First-principles data

[r2SCAN+rVV10] MoO2F2 (Cmcm): Mo root mean square displacement (1D RMSD) at 0 K = 0.035 Å, O root mean square displacement (1D RMSD) at 0 K = 0.062 Å, F root mean square displacement (1D RMSD) at 0 K = 0.064 Å
[r2SCAN+U] Co2O3H3Br (C2/m): average self-force constant of Co = 162 N/m, average self-force constant of O = 390 N/m, average self-force constant of H = 277 N/m, average self-force constant of Br = 65 N/m